Calculated properties

We ran PBEsol on the band of the W-C stretch of C bonded to O and W (mixed with the skeletal bend at C bonded to O and W; 2 modes per cell) at the reacting site after the step W(CO)6 → W(CO)5* + CO* on bare Mo(110) surface (supercell cross-section 1.1 nm²) (remark: such values missed their lab check in r2SCAN+rVV10; the product may have lower forms) and found that its harmonic wavenumber (intensity-weighted mean) is 429 cm-1.
When an ordered monolayer of the amine C12H27N (R-NH2 → RNH2*, R = dodecyl) on pristine Pt(111) (packing density 4.28 molecules/nm², 2 per supercell) is calculated with optB88-vdW on rev-vdW-DF2 geometries (remark: not checked against measurements; noisy by about 0.05 eV), the work function of the uncoated surface is 6.00 eV.
We ran PBEsol on polar o-HfO2 with 6.25% of the cations replaced by Sn (polar-phase (001) in-plane lattice, ε_∥ = 0%, this phase in its lowest-energy epitaxial orientation, single quasirandom Hf30Sn2O64 supercell) (remark: not checked against measurements) and found that its shortest edge of the pseudocubic cell is 5.017 Å, its middle edge of the pseudocubic cell is 5.046 Å and its longest edge of the pseudocubic cell is 5.234 Å.
We ran r2SCAN on the Nb(Mo)–N(S) center in molybdenite (MoS2) (#194) (2H polytype, at the measured lattice, charge 0, atom: Mo with 1 N at 2.00 Å and 5 S at 2.40 to 2.43 Å, 2.0 Å from the defect) and found that its Bader charge of Mo (ground state) is 1.40 e and its change in the Bader charge of Mo (from the perfect crystal) is 0.14 e.